[a study of an altermagnet's splitting in HSE06 (with r²SCAN's k-mesh correction)] LiCuMn3Te4 (Pna21) (remark: from a coarse k-mesh): mean AM spin splitting at the HSE06 level = 0.082 eV
[a study of an altermagnet's splitting in HSE06 (with r²SCAN's k-mesh correction)] CaMnO3 (Cmcm) (remark: from a coarse k-mesh): mean AM spin splitting at the HSE06 level = 0.038 eV
[a study of an altermagnet's splitting in HSE06 (with r²SCAN's k-mesh correction)] SrLaCrRuO6 (P2_1, No. 4) (remark: from a coarse k-mesh): mean AM spin splitting at the HSE06 level = 0.021 eV
[HSE06] Mo3O4 (I4_1/amd, No. 141): mean AM spin splitting at the HSE06 level = 0.046 eV
[a test of r²SCAN+U's magnetic order (no splitting calculated)] gadolinium cuprate (Gd2CuO4) (I4/mmm, No. 139) (remark: not an altermagnet): mean AM spin splitting at the HSE06 level = 0.000 eV
[HSE06] Sr2N2S (I4_1/amd, No. 141): mean AM spin splitting at the HSE06 level = 0.065 eV
[HSE06] TiVO3 (R3c, No. 161): mean AM spin splitting at the HSE06 level = 0.026 eV
[a study of an altermagnet's splitting in HSE06 (with r²SCAN+U's k-mesh correction)] molybdenum pentoxide (Mo2O5) (C2/c, No. 15) (remark: from a coarse k-mesh): mean AM spin splitting at the HSE06 level = 0.280 eV
[HSE06] Fe4O5 (C2, No. 5): mean AM spin splitting at the HSE06 level = 0.043 eV
[HSE06] Al2VO4 (P4_122, No. 91): mean AM spin splitting at the HSE06 level = 0.014 eV
[a test of r²SCAN's magnetic order (no splitting calculated)] MnGeO3 (R3c) (remark: not an altermagnet): mean AM spin splitting at the HSE06 level = 0.000 eV
[a test of r²SCAN's magnetic order (no splitting calculated)] Ba2MnTaO6 (P42/mmc) (remark: not an altermagnet): mean AM spin splitting at the HSE06 level = 0.000 eV